Simulation summary

When Fe on Si's site in 3C-SiC in F-43m (3C polytype, charge -1, spin 5/2, about Td symmetry, nucleus: C with 4 Si at 1.87 to 1.89 Å, 4.77 Å from the atom with the most spin, mean of 12 alike) is calculated with DD-PBE0 on HSE06 geometries, the isotropic ¹³C hyperfine coupling constant is 2.28 MHz, the b(¹³C) (where A∥ = a + 2b) is 0.45 MHz and the ∫(ρ↑ − ρ↓) dV over the atom's Voronoi cell is 0.015 electrons.